DFT results

Within RPBE-D3//r2SCAN+rVV10, AlCl3 adsorbed on β-Si3N4(0001) with 6.0 Si-H and 6.0 NH per nm² (coverage 0.67 per nm², intact) (remark: not checked against measurements) is found to have an energy of adsorption from half an isolated Al2Cl6 molecule of -0.94 eV.